First-principles data

[PBE] trigonal SnSiGe₂ (space group P3m1, #156): cell parameter a = 4.171 angstrom, unit cell dimension c = 13.70 angstrom
[PET-MAD-S 1.6 (machine-learned potential)] trigonal InGa₂Sb₃ (space group P3m1, #156), S_Sb (next to 3 Ga and 1 In), 1 in 12: substitutional energy = 0.1 eV